Pd2NaH (Fd-3m) / DFT (PBEsol) / formation energy: -0.14 eV per atom
SnCsBr3 (R-3c) / DFT (PBEsol) / volume: 37.9 Å³ per atom
Al3RuPtRh (P4mm) / DFT (LDA) / volume: 13.2 Å³ per atom
YAgTe2 (P3m1) / PET-OMAD-S (machine-learned potential) / volume: 30.5 Å³ per atom
ZnCdMgSe3 (R3m) / DFT (r2SCAN) / formation energy: -1.01 eV per atom
WMoKCs3O8 (P3m1) / DFT (r2SCAN) (remark: doubtful) / electron effective mass: 4.25 electron masses
Pd2YLa (P4/mmm) / DFT (r2SCAN) / formation energy: -0.84 eV per atom
GaRhCaSr (R3m) / DFT (r2SCAN) / phonon-limited resistivity at 300 K: 25.9 μΩ cm
ZrTe (P-6m2), uniaxial strain ε = -1.5% along [11-20] / LAK / density of states within about 0.2 eV of the Fermi level: 0.141 states/eV per atom / energy relative to the unstrained cell: 1.670 meV/atom / uniaxial stress, positive in tension: -1.446 GPa
PbGeP2 (I-42d) / DFT (r2SCAN) / density: 5.924 g/cm³ / mean distance to the nearest neighbour: 2.482 Å / lattice constant a: 6.774 Å / lattice constant c: 8.353 Å / mean distance from the Pb site to its 4 nearest neighbours: 2.955 Å
WGe2 (I4/mmm), (001) in-plane biaxial strain of -2% / DFT (r2SCAN) / volume: 14.6 Å³ per atom
Ga5Al3C2O8 (P1) / SevenNet-0+D3(BJ) (machine-learned potential) / formation energy: -1.73 eV per atom
ZnMgLi2N2 (R3m), shear strain of +3% between the [11-20] and [1-100] directions / DFT (PBEsol) / energy relative to the unstrained cell: 2.410 meV/atom / shear stress: 2.611 GPa
Bi2CaO6 (P-31m), (0001)-plane biaxial strain: +1%, cell clamped out of plane / BLYP+D3(BJ) (remark: doubtful: it relaxed to a cell whose proportions differ from the given one's by over 8%; without LO-TO splitting) / highest zone-center phonon: 518 cm⁻¹
Li6Br2I3Cl (P1) / r2SCAN+D3(BJ) / calculated band gap: 4.90 eV
NaYS2 (I41/amd) / DFT (r2SCAN) / calculated smallest direct gap: 2.507 eV
Ga6InP7 (Imm2) / MS0 (remark: doubtful: it includes the strain energy of another functional's geometry) / formation energy: -0.40 eV per atom
Rb2K2BeAs2 (R-3m) / HISS / shear modulus (Hill average): 5.88 GPa / Young's modulus (Hill average): 15.75 GPa / elastic constant C11: 28.60 GPa / elastic constant C12: 10.05 GPa / elastic constant C13: 7.46 GPa / elastic constant C33: 41.04 GPa
CoPtNi2N (P4/mmm) / DFT (PBEsol) (remark: not the ground state) / density of states within about 0.4 eV of the Fermi level: 1.410 states/eV per atom / shear modulus (Hill average): 85.97 GPa / Young's modulus (Hill average): 231.9 GPa / elastic constant C11: 389.6 GPa / elastic constant C12: 178.0 GPa / elastic constant C13: 188.7 GPa
SnPdAg (Cm), using the AgInSn cell parameters / DFT (PBEsol) / mean distance to the nearest neighbour: 2.868 Å / mean distance from the Pd site to its 12 nearest neighbours: 3.121 Å
VAlO4 (F-43m) / PET-MAD-S 1.6 (machine-learned potential) (remark: without LO-TO splitting) / highest zone-center phonon: 1016 cm⁻¹
ZnPd3Fe2 (P4/mmm) / r2SCAN+rVV10 / density of states within about 0.2 eV of the Fermi level: 0.489 states/eV per atom / spin polarisation near the Fermi level: -54.53 % / largest spin moment on one atom: 3.313 μB
AlZnNb4N2 (P-6m2) / HSEsol / density of states within about 0.2 eV of the Fermi level: 0.319 states/eV per atom
VCo (Pm-3m) / r2SCAN+rVV10 / density of states within about 0.2 eV of the Fermi level: 0.507 states/eV per atom / mean Fermi velocity: 3.139 10⁵ m/s / spin polarisation near the Fermi level: 68.08 % / largest spin moment on one atom: 1.538 μB